1. the reaction CH3CH2I* → CH2CH2I* + H* on Ru(0001) precovered with 4.9 C2H5 per nm², 1.02 nm² cell: RPBE//rev-vdW-DF2 (remark: the layer has a lower arrangement that the search missed; the barrier may be too high, as the path starts above the reactants' lowest state; the search may have missed a lower arrangement of the layer; any barrier to entering the layer is left out) energy of the transition state relative to the gas-phase reactant 2.01 eV